Computed values

At the harmonic transition-state theory on rev-vdW-DF2 level, the reaction Rh(EtCp)(CO)2* → Rh(CO)2* + (EtCp)* on Rh(111) (remark: this method missed its lab check on barriers; it probably has a faster way to split; DFT didn't follow the whole path) shows a 200 °C forward rate constant, log10(k/s⁻¹) of 10.4, a 300 °C forward rate constant, log10(k/s⁻¹) of 10.8, a 400 °C forward rate constant, log10(k/s⁻¹) of 11.1, a base-10 logarithm of the per-site reverse rate constant in s⁻¹ at 300 °C and unit coverages of 4.5 and a log10 of the reactive sticking coefficient at 300 °C of 0.0.
At the harmonic transition-state theory on r2SCAN+rVV10//rev-vdW-DF2 level, SiCl3CH3* → CH3* + SiCl3* on Ru(0001) (remark: the same calculation in rev-vdW-DF2 missed its lab check on barriers; further bonds break past the saddle) shows a 200 °C forward rate constant, log10(k/s⁻¹) of 7.9, a 300 °C forward rate constant, log10(k/s⁻¹) of 8.6, a 400 °C forward rate constant, log10(k/s⁻¹) of 9.1, a base-10 logarithm of the per-site reverse rate constant in s⁻¹ at 300 °C and unit coverages of -5.2 and a log10 of the reactive sticking coefficient at 300 °C of -0.5.
According to harmonic transition-state theory on optB88-vdW//rev-vdW-DF2, MoOCl* → MoO* + Cl* on Mo(111) (remark: the same calculation in rev-vdW-DF2 missed its lab check on barriers) has a 200 °C forward rate constant, log10(k/s⁻¹) of 9.3, a 300 °C forward rate constant, log10(k/s⁻¹) of 9.9, a 400 °C forward rate constant, log10(k/s⁻¹) of 10.3 and a base-10 logarithm of the per-site reverse rate constant in s⁻¹ at 300 °C and unit coverages of 9.9.
According to harmonic transition-state theory on RPBE//rev-vdW-DF2, the reaction IrCp(CO)2* + O* → IrCp(CO)* + CO2* on Ir(111) (remark: only an estimate, as no saddle converged) has a log10(k_f/s⁻¹) at 200 °C, per site at unit coverages of 8.1, a log10(k_f/s⁻¹) at 300 °C, per site at unit coverages of 9.1 and a log10(k_f/s⁻¹) at 400 °C, per site at unit coverages of 9.9.